First-principles data

1. cubic Sc₂O₃ [Ia3̄], interstitial H (Hᵢ), charge -1, atom: Sc with 6 O at 2.03 to 2.13 Å, 4.1 Å from the defect: PBEsol ΔSCF on r²SCAN geometries (remark: such values missed their lab check, which had only other elements) Sc 2p core-level shift relative to the same site in the perfect crystal -0.34 eV, Sc 2p core-level shift with respect to the site-averaged pristine bulk value -0.27 eV
2. Si-I, substitutional Sc impurity (Sc_Si), charge +1, atom: Sc with 9 Si at 2.57 to 3.18 Å, part of the defect: r²SCAN ΔSCF (remark: such values missed their lab check, which had only other elements; one k-point can split like atoms by about 0.3 eV) Sc 2p core-level shift with respect to Sc_Si in the -1 charge state 0.93 eV, initial-state contribution to the Sc 2p core-level shift relative to substitutional Sc on the Si site in charge state -1 0.92 eV, final-state contribution to the Sc 2p core-level shift relative to Sc on the Si site in charge state -1 0.01 eV